TaCo₄Al₃ [I4/mmm, No. 139] was studied in DFT (PBEsol), where its stiffness matrix element C13 equals 152.0 GPa, its stiffness matrix element C33 equals 305.5 GPa, its stiffness matrix element C44 equals 133.7 GPa, its maximum site-projected spin moment equals 0.579 μ_B, its Voigt-Reuss-Hill Poisson ratio ν_VRH equals 0.274 and its polycrystalline longitudinal elastic wave velocity vl equals 6.360 km s⁻¹.
Within DFT (PBEsol), Ti₅Mn₄Cu [P4/mmm, No. 123] is found to have a stiffness matrix element C13 of 121.7 GPa, a stiffness matrix element C33 of 254.9 GPa, a stiffness matrix element C44 of 29.44 GPa, a maximum site-projected spin moment of 0.776 μ_B, a Voigt-Reuss-Hill Poisson ratio ν_VRH of 0.371 and a polycrystalline longitudinal elastic wave velocity vl of 6.012 km s⁻¹.
Fe6SiGe2 [P-62m] was studied in DFT (r2SCAN), where its stiffness matrix element C13 equals 137.8 GPa, its stiffness matrix element C33 equals 205.7 GPa, its stiffness matrix element C44 equals 91.26 GPa, its maximum site-projected spin moment equals 2.658 μ_B, its Voigt-Reuss-Hill Poisson ratio ν_VRH equals 0.331 and its polycrystalline longitudinal elastic wave velocity vl equals 5.843 km s⁻¹.
Fe₇PtNi₆ [P4/mmm, No. 123] was studied in DFT (PBEsol), where its stiffness matrix element C13 equals 168.4 GPa, its stiffness matrix element C33 equals 320.0 GPa, its stiffness matrix element C44 equals 138.9 GPa, its maximum site-projected spin moment equals 2.650 μ_B and its Voigt-Reuss-Hill Poisson ratio ν_VRH equals 0.293.
Within DFT (r2SCAN), CoNiCu [P4mm] is found to have a stiffness matrix element C13 of 145.0 GPa, a stiffness matrix element C33 of 258.3 GPa, a stiffness matrix element C44 of 118.2 GPa, a maximum site-projected spin moment of 1.976 μ_B, a Voigt-Reuss-Hill Poisson ratio ν_VRH of 0.381 and a polycrystalline longitudinal elastic wave velocity vl of 5.301 km s⁻¹.
FeCo2Ni2 [R3m] was studied in DFT (PBEsol), where its stiffness matrix element C13 equals 106.8 GPa, its stiffness matrix element C33 equals 417.1 GPa, its stiffness matrix element C44 equals 68.95 GPa, its maximum site-projected spin moment equals 2.271 μ_B, its Voigt-Reuss-Hill Poisson ratio ν_VRH equals 0.321 and its polycrystalline longitudinal elastic wave velocity vl equals 5.915 km s⁻¹.
Rh₈Co [I4/mmm, No. 139] was studied in DFT (PBEsol) (remark: not the ground state), where its stiffness matrix element C13 equals 199.5 GPa, its stiffness matrix element C33 equals 438.2 GPa, its stiffness matrix element C44 equals 202.2 GPa, its maximum site-projected spin moment equals 1.185 μ_B, its Voigt-Reuss-Hill Poisson ratio ν_VRH equals 0.255 and its polycrystalline longitudinal elastic wave velocity vl equals 6.364 km s⁻¹.
Within DFT (PBEsol), Ba₂AgSi [R3m, No. 160] is found to have a stiffness matrix element C13 of 3.32 GPa, a stiffness matrix element C33 of 21.11 GPa, a stiffness matrix element C44 of 1.67 GPa and a Voigt-Reuss-Hill Poisson ratio ν_VRH of 0.288.
Within DFT (PBEsol), Ir₄CoAl₅ [P4/mmm, No. 123] is found to have a stiffness matrix element C13 of 160.7 GPa, a stiffness matrix element C33 of 383.9 GPa, a stiffness matrix element C44 of 141.1 GPa, a maximum site-projected spin moment of 0.366 μ_B, a Voigt-Reuss-Hill Poisson ratio ν_VRH of 0.267 and a polycrystalline longitudinal elastic wave velocity vl of 5.749 km s⁻¹.
LaCoBC [P4/nmm] was studied in DFT (PBEsol), where its stiffness matrix element C13 equals 95.42 GPa, its stiffness matrix element C33 equals 216.5 GPa, its stiffness matrix element C44 equals 41.86 GPa, its maximum site-projected spin moment equals 0.370 μ_B, its Voigt-Reuss-Hill Poisson ratio ν_VRH equals 0.331 and its polycrystalline longitudinal elastic wave velocity vl equals 5.498 km s⁻¹.
Within rVV10, Ga₂SnI₆ [R3, No. 146] is found to have a stiffness matrix element C13 of 7.77 GPa, a stiffness matrix element C33 of 21.56 GPa, a stiffness matrix element C44 of 5.65 GPa and a Voigt-Reuss-Hill Poisson ratio ν_VRH of 0.294.
TaMoN₂ [P3̄m1, No. 164] was studied in DFT (PBEsol), where its stiffness matrix element C13 equals 207.7 GPa, its stiffness matrix element C33 equals 823.6 GPa, its stiffness matrix element C44 equals 288.0 GPa, its Voigt-Reuss-Hill Poisson ratio ν_VRH equals 0.240, its polycrystalline longitudinal elastic wave velocity vl equals 7.359 km s⁻¹ and its transverse wave speed cT in a polycrystalline solid equals 4.303 km s⁻¹.